First-principles data

Calculations on CsRbO2 [Aem2] (C2 order with 50% unlike pairs) with TPSS (remark: doubtful: it includes the strain energy of another functional's geometry) yield a ΔE vs. C2/c order of -0.151 meV atom⁻¹.

With LDA, we obtain for Pd4AgAu2 [C2] (Imm2 order) (remark: doubtful: it includes the strain energy of another functional's geometry) a ΔE vs. C2/c order of 5.131 meV atom⁻¹.

With HSE12s, we obtain for Pb<sub>3</sub>SSe<sub>2</sub> [C2/m] (C2/m ordering) (remark: doubtful: it includes the strain energy of another functional's geometry) a ΔE vs. C2/c order of -1.168 meV atom⁻¹.

Calculations on Pb<sub>3</sub>S<sub>2</sub>Te [C2/m] (C2/m ordering) with optPBE-vdW yield a ΔE vs. C2/c order of -8.204 meV atom⁻¹.

With HSEsol, we obtain for LuInCl<sub>6</sub> [C2/m] (remark: doubtful: it includes the strain energy of another functional's geometry) a ΔE vs. C2/c order of 2.517 meV atom⁻¹.

Calculations on Al2TaC2 [Imm2] with vdW-DF-cx (remark: doubtful: it includes the strain energy of another functional's geometry) yield a ΔE vs. C2/c order of 11.44 meV atom⁻¹.

With LDA, we obtain for YScTe<sub>4</sub> [C2/m] (remark: doubtful: it includes the strain energy of another functional's geometry) a ΔE vs. C2/c order of -14.07 meV atom⁻¹.

With r2SCAN, we obtain for NiPd<sub>3</sub>Au<sub>3</sub>Al [C2] a ΔE vs. C2/c order of -7.904 meV atom⁻¹.

Calculations on NaSbTe<sub>2</sub> [Fdd2] with LDA (remark: doubtful: it includes the strain energy of another functional's geometry) yield a ΔE vs. C2/c order of -15.74 meV atom⁻¹.